Simulation summary

* m-HfO2, O vacancy paired with a Zr-for-Hf substitution, O sublattice position coordinated by 3 Hf atoms, mean separation 2.08 Å, total spin magnetization 1 μB (charge state +1), 0 μB (charge state 0), metastable state of the 0 defect: HISS (remark: the host also self-traps holes; such values missed their lab check) vertical luminescence energy for valence-band hole capture, initial defect charge 0 3.65 eV, vertical absorption energy for exciting a valence band electron to the defect at charge +1 5.78 eV